DFT results

Within B3LYP-D3(BJ), CH3Si[N(CH3)2]3 at T = 400 °C is found to have a reaction energy on oxide of -0.87 eV.